Simulation summary

[DFT-HSE06] EuAl2O7B2 [R32]: calculated least direct gap = 2.83 eV